Task: estimate the HSE06 on r2SCAN geometries result for an H atom (of a hydroxyl; nearest O at 0.984 and 1.93 Å; its O has Ga at 1.92 Å (which has 6 O), Zn at 2.03 Å (5 O), In at 2.59 Å (6 O)) at interstitial H (charge +1; as a hydroxyl; nearest metals Ga at 2.4 Å, Zn at 2.4 Å, Zn at 2.7 Å, In at 3.0 Å and In at 3.2 Å) in amorphous InGaZnO_x (In/Ga/Zn molar ratio 3/1/1) (remark: such values missed their lab check, which had only other elements; a learned potential made the glass).
Answer: quadrupole coupling C_Q of ²H 0.242 MHz and field-gradient asymmetry η 0.07

Q: What does HSE06 on r2SCAN geometries give for an H atom (of a hydroxyl; nearest O at 0.969 and 2.29 Å; its O has Zn at 2.03 Å (which has 5 O), Zn at 2.05 Å (4 O), In at 2.26 Å (6 O)) at interstitial H (charge +1; as a hydroxyl; nearest metals Zn at 2.4 Å, Zn at 2.4 Å, Zn at 2.5 Å, Zn at 2.6 Å and In at 2.8 Å) in amorphous In-Zn mixed oxide with a molar In-to-Zn ratio of 1:2 (remark: such values missed their lab check, which had only other elements; a learned potential made the glass)?
A: The quadrupole coupling C_Q of ²H is 0.294 MHz and the field-gradient asymmetry η is 0.01.

Task: estimate the HSE06 on r2SCAN geometries result for an H atom (of a hydroxyl; nearest O at 0.969 and 2.52 Å; its O has Zn at 1.96 Å (which has 4 O), Zn at 2.01 Å (4 O)) at interstitial H (charge -1; as a hydroxyl; nearest metals Ga at 2.3 Å, Zn at 2.3 Å, Zn at 2.6 Å, Zn at 2.7 Å and Zn at 2.8 Å) in amorphous InGaZnO_x (In/Ga/Zn molar ratio 1/3/6) (remark: such values missed their lab check, which had only other elements; a learned potential made the glass; metals trap two of the electrons, and in HSE06 such forms are almost never as stable as charge +1).
Answer: quadrupole coupling C_Q of ²H 0.286 MHz and field-gradient asymmetry η 0.01

Q: What does HSE06 on r2SCAN geometries give for an H atom (of a hydroxyl; nearest O at 0.972 and 1.94 Å; its O has Zn at 2.06 Å (which has 5 O), Zn at 2.14 Å (6 O), In at 2.18 Å (6 O)) at interstitial H (charge +1; as a hydroxyl; nearest metals Zn at 2.5 Å, Zn at 2.5 Å, Zn at 2.5 Å, In at 2.7 Å and In at 2.8 Å) in amorphous In-Zn mixed oxide with a molar In-to-Zn ratio of 1:1 (remark: such values missed their lab check, which had only other elements; a learned potential made the glass; includes a lasting rearrangement of the glass)?
A: The quadrupole coupling C_Q of ²H is 0.270 MHz and the field-gradient asymmetry η is 0.01.